Calculations on B2 CoFe [Pm-3m] (-1% biaxial strain in the (111) plane) with HSE06 yield a lowest optical phonon at the zone centre (negative if imaginary) of 273.8 cm⁻¹.
With r2SCAN, we obtain for Al₂NP [#156] (at 3 GPa) a volume of 14.6 Å³/atom.
With r2SCAN+D3(BJ)-ATM, we obtain for Mg₃Zn₂S₄Te [#1] a mean electron effective mass of 0.23 m_e.
Calculations on Na₂SrBiF [#123] with PET-MAD-S 1.6 (machine-learned potential) yield an elastic constant C44 of 22.38 GPa, a Poisson's ratio (Hill average) of 0.202, a longitudinal speed of sound in a polycrystal of 3.891 km/s, a transverse speed of sound in a polycrystal of 2.379 km/s and an elastic Debye temperature of 271.2 K.
With LDA, we obtain for PdPt5Cu2 [I4/mmm] a density of states within about 0.2 eV of the Fermi level of 0.874 states/eV per atom.
With MS1, we obtain for Sr₂SnPbBr₈ [#12] (remark: doubtful: it includes the strain energy of another functional's geometry) a formation energy of -1.58 eV/atom.
With HISS, we obtain for Mn₂InGa₂ [#65] (remark: not the ground state; doubtful: it relaxed to a cell whose proportions differ from the given one's by over 8%) a volume of 18.4 Å³/atom.
With rev-vdW-DF2, we obtain for Ca2IrB [R3m] a density of states within about 0.2 eV of the Fermi level of 0.581 states/eV per atom.
Calculations on FrCuS [#63] with PET-MAD-S 1.6+D3(BJ) (machine-learned potential) yield a lowest optical phonon at the zone centre (negative if imaginary) of 21.45 cm⁻¹.
Calculations on SrPbCu₂O₂Se₂ [#156] (lattice fixed to that of SrPbCu₂O₂S₂) with HSE06 yield a density of states within about 0.2 eV of the Fermi level of 0.473 states/eV per atom.
With PBEsol+SOC, we obtain for NiCu2Sn [P4/mmm] a density of states within about 0.2 eV of the Fermi level of 0.443 states/eV per atom.
With r2SCAN, we obtain for BaMg2Cu2 [I4/mmm] (+0.75% uniaxial strain along [001]) a volume of 23.6 Å³/atom.